Simulation summary

According to r²SCAN, CaB2O4(II) has an electron m* (∥ b) of 0.54 m₀, an electron effective mass along a of 0.70 m₀ and an effective electron mass in the c direction of 0.70 m₀.
According to r²SCAN, tetragonal ErBi2O4Br (space group #123) has an ab-plane effective electron mass of 0.22 m₀ and an effective electron mass in the c direction of 0.46 m₀.
According to r²SCAN, Ba3IrO6 (space group P4/mnc) has an ab-plane effective electron mass of 2.0 m₀ and an effective electron mass in the c direction of 1.1 m₀.
According to r²SCAN, triclinic Ra2Rh3O8 (space group #2) has an electron effective mass me* at 12° to [011] of 3.6 m₀, an electron effective mass me* (17° off the b-axis) of 5.7 m₀ and a conduction-band effective mass 3° off the bc-plane normal of 12 m₀.
At the r2SCAN+rVV10 level, triclinic C12H13CuN3O8 (space group #2) shows an electron effective mass along a of 19 m₀.
According to r2SCAN+rVV10, tetragonal Tl2OsBr6 (space group #139) has an ab-plane effective electron mass of 4.7 m₀ and an effective electron mass in the c direction of 2.4 m₀.
According to r²SCAN, rhombohedral Rb2PdTe3O12 (space group #166) has an ab-plane effective electron mass of 1.1 m₀ and an effective electron mass in the c direction of 2.3 m₀.
According to r2SCAN+rVV10, rhombohedral ordered Hg0.2Cd0.8Te (space group #160) has an ab-plane effective electron mass of 0.065 m₀ and an effective electron mass in the c direction of 0.087 m₀.
At the r²SCAN level, monoclinic Ti3SnO7 (space group #11) shows an electron m* (∥ b) of 1.3 m₀ and a conduction-band effective mass 2° off the bc-plane normal of 15 m₀.
According to r2SCAN+rVV10, monoclinic EuSnI4 (space group #10) has an electron m* (∥ b) of 0.26 m₀, an effective electron mass in the c direction of 1.1 m₀ and an electron effective mass along a of 3.2 m₀.
According to r²SCAN, PdSbO4 (space group P2/c) has an electron effective mass along [101] of 0.95 m₀, an electron effective mass me* at 6° to [10−1] of 5.2 m₀ and an electron m* (∥ b) of 7.7 m₀.
According to r²SCAN, rhombohedral K3ReTeO8 (space group #160) has an ab-plane effective electron mass of 19 m₀.
At the r²SCAN level, SrBeZr2N4 (space group Cmcm) shows an electron effective mass along a of 0.22 m₀, an electron m* (∥ b) of 0.48 m₀ and an effective electron mass in the c direction of 0.78 m₀.
At the r²SCAN level, hexagonal BaGePoO6 (space group #188) shows an ab-plane effective electron mass of 0.55 m₀ and an effective electron mass in the c direction of 0.96 m₀.
According to r²SCAN, Y3AgSnS7 (space group P63) has an ab-plane effective electron mass of 1.5 m₀ and an effective electron mass in the c direction of 0.39 m₀.
At the r2SCAN+rVV10 level, rhombohedral Ag2PbMgCl6 (space group #146) shows an ab-plane effective electron mass of 0.82 m₀ and an effective electron mass in the c direction of 10 m₀.
At the r2SCAN+U level, monoclinic BaCoTeO5 (space group #15) shows an electron effective mass me* at 11° to [10−1] of 0.49 m₀, an electron m* (∥ b) of 0.51 m₀ and an electron effective mass me* at 15° to [101] of 0.52 m₀.
According to r2SCAN+U+rVV10, brucite-type Ni(OH)2 has an ab-plane effective electron mass of 0.40 m₀ and an effective electron mass in the c direction of 0.47 m₀.
According to r²SCAN, monoclinic Cs3PO3S (space group #11) has an electron effective mass me* at 21° to [10−1] of 0.38 m₀, an electron m* (∥ b) of 0.48 m₀ and an electron effective mass me* at 2° to [101] of 0.51 m₀.
At the r²SCAN level, rhombohedral GdSiO (space group #166) shows an ab-plane effective electron mass of 0.46 m₀ and an effective electron mass in the c direction of 1.6 m₀.
According to r2SCAN+rVV10, FrSbCl6 (space group C2/c) has an electron effective mass m* parallel to the reciprocal axis a* of 1.3 m₀, an electron m* (∥ b) of 2.8 m₀ and an effective electron mass in the c direction of 4.0 m₀.
At the r²SCAN level, monoclinic PtAu2F8 (space group #14) shows an electron m* (∥ b) of 2.1 m₀, an electron effective mass along a direction 11° from the reciprocal axis c* of 2.8 m₀ and an electron effective mass in a direction tilted 11 degrees from the a axis of 9.4 m₀.
According to r²SCAN, monoclinic K2IF7 (space group #15) has an electron mass 10° off the c-axis of 3.3 m₀, a conduction-band effective mass 10° off the bc-plane normal of 9.0 m₀ and an electron m* (∥ b) of 17 m₀.
At the r²SCAN level, monoclinic NaGdGe2O6 (space group #15) shows an electron mass 6° off the c-axis of 0.39 m₀, a conduction-band effective mass 6° off the bc-plane normal of 0.47 m₀ and an electron m* (∥ b) of 0.52 m₀.
At the r2SCAN+rVV10 level, orthorhombic ordered RaTe0.75Se0.25 (space group #65) shows an effective electron mass in the c direction of 0.40 m₀, an electron effective mass along a of 0.40 m₀ and an electron m* (∥ b) of 0.45 m₀.
According to r2SCAN+U, Ba2MnSi2O7 (space group P-421m) has an ab-plane effective electron mass of 0.48 m₀ and an effective electron mass in the c direction of 0.58 m₀.
According to r2SCAN+rVV10, orthorhombic Y2TeS2 (space group #71) has an electron effective mass along a of 0.28 m₀, an effective electron mass in the c direction of 0.64 m₀ and an electron m* (∥ b) of 1.2 m₀.
According to r2SCAN+U, orthorhombic CsBa2CoO4 (space group #63) has an effective electron mass in the c direction of 27 m₀ and an electron effective mass along a of 29 m₀.
At the r2SCAN+U+rVV10 level, Cu2CoF8 (space group P-1) shows an electron effective mass me* at 8° to [10−1] of 19 m₀ and a me* at 9° from the (010) plane normal of 26 m₀.
At the r2SCAN+rVV10 level, tetragonal Zn2SnSe4 (space group #121) shows an ab-plane effective electron mass of 0.18 m₀ and an effective electron mass in the c direction of 0.26 m₀.
At the r2SCAN+rVV10 level, monoclinic C14H16Cl2N4O4 (space group #15) shows an electron m* (∥ b) of 2.8 m₀ and an electron effective mass along a of 9.8 m₀.
At the r2SCAN+rVV10 level, monoclinic Na2Ga2Te3Se (space group #5) shows an electron mass 17° off the c-axis of 0.22 m₀, an electron m* (∥ b) of 0.25 m₀ and a conduction-band effective mass 17° off the bc-plane normal of 0.28 m₀.